crystal, symmetry, functional, remark, formation energy [eV/atom]
tetragonal BiKFr2H2F4, "I4/mmm, #139", DFT (r2SCAN), -, -1.87
triclinic AlInCdSe3Te, "P1, #1", PET-OMat-S (machine-learned potential), -, -0.63
rhombohedral iron diboride, "R-3m, #166", DFT (r2SCAN), -, 0.00
Sc3GaN, P63/mmc, SOGGA, -, -1.13
LiHgBr3, C2/m, PET-OMat-S+D3(BJ) (machine-learned potential), -, -1.09
IrRh3, P-6m2, PET-OMat-S (machine-learned potential), -, 0.03
cubic InPd4Lu, "F-43m, #216", LAK, doubtful: it includes the strain energy of another functional's geometry, -0.53
La2Al2Se3S, Cm, DFT (r2SCAN), -, -1.60